DFT results

## hcp Au (P6_3/mmc)
HISS results
elastic constant C33: 215.2 GPa
elastic constant C44: 25.13 GPa
Poisson's ratio (Hill average): 0.402
longitudinal speed of sound in a polycrystal: 3.197 km/s
transverse speed of sound in a polycrystal: 1.297 km/s
elastic Debye temperature: 168.3 K
lab value: Au (Fm-3m): Poisson's ratio 0.44 (annealed), transverse speed of sound 1.2 km/s (approximate), Debye temperature 170 K (approximate); Au (phase not stated): longitudinal speed of sound 3.24 km/s (hard drawn, isotropic)

## tetragonal YPt2B2C (I4/mmm)
hybrid DFT (HSE06) results
energy of formation: -0.72 eV per atom

## tetragonal Ta2WMn (P4/mmm)
DFT (r2SCAN) results
volume: 15.6 Å³ per atom

## tetragonal Yb2Eu2Bi2O (I4/mmm), superlattice, 1/1 stacking
DFT (r2SCAN) results
remark: 4f moments left out
net moment: 2.00 μB per atom

## tetragonal Zr2Ti2IrCu (P4/mmm), superlattice, 1/1 stacking
MACE-MPA-0 (machine-learned potential) results
elastic constant C44: 66.46 GPa
highest zone-centre vibration of the computed cell: 247.1 cm⁻¹
Poisson's ratio (Hill average): 0.349
longitudinal speed of sound in a polycrystal: 4.893 km/s
transverse speed of sound in a polycrystal: 2.354 km/s
elastic Debye temperature: 304.6 K

## monoclinic Cu4TiGeSe3S3 (Cm), superlattice, 1/1 stacking
DFT-PBEsol results
energy of formation: -0.48 eV per atom

## Ga2BiSb (P-4m2), 3 + 3 superlattice
PET-OMAD-S (machine-learned potential) results
volume: 30.0 Å³ per atom

## TiVN2 (R-3m), 1 + 1 superlattice
DFT-PBEsol results
volume: 8.9 Å³ per atom